According to r2SCAN shifted to the HSE06 gap, AgVAsO6 (C2/c, monoclinic) has a calculated offset of the absorption onset above the band gap of 0.07 eV, a direct absorption edge (α = 10 μm⁻¹) of 2.06 eV and a theoretical maximum power conversion efficiency of a 0.5 μm thick solar cell from direct absorption of 23.7 %.
According to r2SCAN+rVV10 shifted to the HSE06 gap, TlBi3O4Cl2 (Amm2, orthorhombic) has a calculated offset of the absorption onset above the band gap of 0.44 eV, a direct absorption edge (α = 10 μm⁻¹) of 4.09 eV, an absorption coefficient at 589 nm from direct transitions of 0.00 per μm and a theoretical maximum power conversion efficiency of a 0.5 μm thick solar cell from direct absorption of 5.1 %.
According to r2SCAN+U shifted to the HSE06 gap, KUWO6 (Imma, orthorhombic) has a calculated offset of the absorption onset above the band gap of 1.56 eV, a direct absorption edge (α = 10 μm⁻¹) of 4.26 eV, an absorption coefficient at 589 nm from direct transitions of 0.00 per μm and a theoretical maximum power conversion efficiency of a 0.5 μm thick solar cell from direct absorption of 0.5 %.
According to r2SCAN shifted to the HSE06 gap, LaVS3 (Pnma, orthorhombic) has a calculated offset of the absorption onset above the band gap of 0.05 eV, a direct absorption edge (α = 10 μm⁻¹) of 1.54 eV, an absorption coefficient at 589 nm from direct transitions of 6.3 per μm and a theoretical maximum power conversion efficiency of a 0.5 μm thick solar cell from direct absorption of 29.7 %.
At the r2SCAN shifted to the HSE06 gap + spin-orbit coupling level, BiGa2Se4 (P4/nnc, tetragonal) shows a calculated offset of the absorption onset above the band gap of 0.15 eV, a direct absorption edge (α = 10 μm⁻¹) of 2.32 eV, an absorption coefficient at 589 nm from direct transitions of 0.00 per μm and a theoretical maximum power conversion efficiency of a 0.5 μm thick solar cell from direct absorption of 16.3 %.
According to r2SCAN shifted to the HSE06 gap, BiAuOS (P21) has a calculated offset of the absorption onset above the band gap of 0.18 eV, a direct absorption edge (α = 10 μm⁻¹) of 2.77 eV, an absorption coefficient at 589 nm from direct transitions of 0.69 per μm and a theoretical maximum power conversion efficiency of a 0.5 μm thick solar cell from direct absorption of 18.1 %.
According to r2SCAN+U shifted to the HSE06 gap, Gd2V2O7 (P-1, triclinic) has a calculated offset of the absorption onset above the band gap of 0.11 eV, a direct absorption edge (α = 10 μm⁻¹) of 3.65 eV, an absorption coefficient at 589 nm from direct transitions of 0.00 per μm and a theoretical maximum power conversion efficiency of a 0.5 μm thick solar cell from direct absorption of 6.9 %.
According to r2SCAN shifted to the HSE06 gap, Ba2Pt3O8 (C2/m, monoclinic) has a calculated offset of the absorption onset above the band gap of 0.17 eV, a direct absorption edge (α = 10 μm⁻¹) of 3.95 eV, an absorption coefficient at 589 nm from direct transitions of 0.00 per μm and a theoretical maximum power conversion efficiency of a 0.5 μm thick solar cell from direct absorption of 8.0 %.